Calculated properties

formula	space group	method	Debye temperature from elastic constants [K]
Ba1 Ca1 Pb1 Se4 Sr1	P2/m	PBEsol	236.7
Cr1 Nb3	C2/m	r2SCAN	282.8
ZnTaNbN4	Imma	MACE-MPA-0 (machine-learned potential)	485.5
Ba1 O6 Sn1 Sr1 Ti1	F-43m	rigid-ion Morse (force field)	537.4